compound	symmetry	theory	remark	ΔH_mix relative to Ce2Pt2In (P4/mbm) and Ce2Cu2In (P4/mbm) [meV/atom]
In2Pt3CuCe4	Amm2	HSE12s	doubtful: it includes the strain energy of another functional's geometry	-20.30
Ce2CuPtIn	Pmc21	hybrid DFT (HSE06)	doubtful: it includes the strain energy of another functional's geometry	-31.73